| Compound | Space group | Case | Theory | Average volume per atom [Å3/atom] |
|---|---|---|---|---|
| HfFe5 | F-43m | pressure: 2.5 GPa | DFT (LDA) | 11.8 |